Simulation summary

Compound, Symmetry, Case, Theory, Remark, Result, lab value
orthorhombic BaSi(001) surface, "Cmcm, orthorhombic", 10.2-Å-thick slab, rSCAN, doubtful: it includes the strain energy of another functional's geometry, specific surface energy 0.52 J/m², -
HfZrO4, Pc, -, LDA, doubtful: it includes the strain energy of another functional's geometry, formation enthalpy -3.94 eV/atom, -
tetragonal O2Si, "I41/amd, tetragonal", -, PBEsol, -, calculated maximum gap around the Fermi energy 5.888 eV; calculated energy separation between the highest filled and lowest empty states 5.888 eV, O2Si (phase not stated): band gap = 9.0 eV (indirect)
hexagonal CoCu(11-20) surface, "P-6m2, hexagonal", 7.4-Å-thick slab, LDA, -, workfunction 4.59 eV, -
orthorhombic Al2Mg5Zn, "Amm2, orthorhombic", -, SevenNet-l3i5 (machine-learned potential), -, formation enthalpy 0.00 eV/atom, -
orthorhombic F2O2W, "Pmc21, orthorhombic", "two-dimensional (2D) nanosheet, 1 layer thick", rev-vdW-DF2, -, E_vac − E_CBM 6.91 eV, -
Mo2SSe2Te, P21/m, "sheet, 1 layer", r2SCAN+D3(BJ), -, calculated minimum direct band gap 1.463 eV, -
HfZrVSe6, -, sheet, LDA, -, magnetization M 0.13 μB/atom, -
trigonal BC2Hf2Zr, "P3m1, trigonal", "Nb on the Zr site, 1-in-4 replacement", vdW-DF2, -, average DOS within approximately ±0.4 eV of the Fermi level 0.250 states/eV per atom, -
rhombohedral Al2SeTe, "R3m, rhombohedral", "two-dimensional (2D) nanosheet, 1 layer thick", r2SCAN+D3(BJ), doubtful, E_vac − E_CBM 3.70 eV, -
rhombohedral InTe, "R3m, rhombohedral", "two-dimensional (2D) nanosheet, 2L", PET-OMat-S+D3(BJ) (machine-learned potential), -, cleaving energy 0.32 J/m², -
rock-salt ScN, Fm-3m, "(001) surface, 11.3 Å film", r2SCAN, doubtful: it includes the strain energy of another functional's geometry, specific surface energy 1.38 J/m², -
orthorhombic MoW(010) surface, "Cmmm, orthorhombic", 4.5-Å-thick slab, r2SCAN, -, average DOS within approximately ±0.2 eV of the Fermi level 0.936 states/eV per atom, -
orthorhombic LaN4Sc3, "Cmmm, orthorhombic", "neutral vacancy on the Sc sublattice (site 2 of 2), cell size N_atoms = 32", r2SCAN, -, largest atomic spin magnetic moment 0.326 Bohr magnetons, -
CoAg, P-6m2, "(11-20) surface, 9.3 Å film", PBEsol, -, average DOS within approximately ±0.2 eV of the Fermi level 1.176 states/eV per atom; spin polarization ratio near the Fermi energy -73.56 %; largest atomic spin magnetic moment 1.848 Bohr magnetons, -
HfO2, P42/nmc, "(100) surface, 7.1 Å film", rev-vdW-DF2, -, calculated electronic band gap 3.63 eV, bulk HfO2 (phase not stated): band gap = 5.5 eV (bulk)